DFT results

HSE06 gives wurtsalt ZnZrN2 [P3m1] a magnetization M of 0.00 μB per atom.
HSE06 gives In2SiF6 [Fm-3m] a theoretical band gap of 4.69 eV.
r²SCAN predicts that ScZrTaB6 [P6mm] has an average volume per atom of 9.7 A^3/atom.
r²SCAN predicts that Gd2LiNaO4 [P2/c] has an average volume per atom of 13.8 A^3/atom.
Experiment gives SiAs2 (Pbam) a density of 4.3 g/cm³. r2SCAN+rVV10 gives SiAs2 [Cm] a density of 4.35 g/cc, an atomization energy per atom of 3.63 eV/atom and a DOS(E_F) of 0.109 per eV per atom.
r2SCAN linear response gives PdCo2MnN [P4/mmm] (transition: Curie) a linear-response Curie–Weiss temperature Θ_CW of 944 K, a spin-wave bandwidth (linear response) of 517 meV and a linear-response spin-wave stiffness constant of 273 meV Å².
r²SCAN predicts that YNiGa [P-62m] has a density of 6.81 g/cc, an energy above the convex hull of competing phases of 31 meV/atom, an atomization energy per atom of 4.50 eV/atom and a DOS(E_F) of 0.77 per eV per atom.
HSE06 gives CoRbO2 [Pna21] a largest atomic magnetic moment of 2.80 Bohr magnetons, a net magnetization of 0.00 T and an energy gain of the FM state over the most stable alternative spin configuration of -244 meV per magnetic atom.
r²SCAN gives Al2Ba2O5 [C2/m] a theoretical band gap of 3.98 eV.
HSE06 under pressure (with r2SCAN's cells and pressures) gives CsRbTe [Pnma] a volume deformation potential a_V of the HSE06 gap of -3.04 eV and a HSE06 volume deformation potential of the minimum direct band gap of -3.04 eV.
r²SCAN gives PdBa2O2F2 [I4/mmm] a magnetization M of 0.02 μB per atom.
r²SCAN gives SrAc2P2 [P4/nmm] a density of 5.46 g/cc, an atomization energy per atom of 4.52 eV/atom and a DOS(E_F) of 0.279 per eV per atom.